First-principles data

crystal, system, method, remark, quadrupole coupling constant C_Q of ¹¹⁵In [MHz]
amorphous In-Zn oxide (In:Zn = 5:1), "In atom (bonded to 6 O at 2.04 to 2.42 Å), defect-free, quenched sample 6", HSE06 on r2SCAN geometries, "such values missed their lab check, which had only other elements; a learned potential made the glass", -309